With DFT (LDA), we obtain for a neutral Sb monovacancy in SrAuSbSe3 (#11) (24-atom supercell, elemental reference states) (remark: doubtful: it includes the strain energy of another functional's geometry) a formation energy of 2.51 eV.
Calculations on the (110) TiNiSb surface (#216) (8.3 Å thick layer) with v2-sregTM yield a density of states within about 0.2 eV of the Fermi level of 0.605 states/eV per atom.
Calculations on a film with its surfaces parallel to the (100) planes of La2Ru2Ga2C (ca. 13 Å thick, in the ordered crystal's own setting, outermost Ga sites occupied by In) with DFT-r2SCAN yield a work function of 3.75 eV.
Calculations on the (10-10) AlSiO3 surface (#162) (16.4 Å thick layer) with DFT-PBEsol yield a surface energy of 1.47 J/m².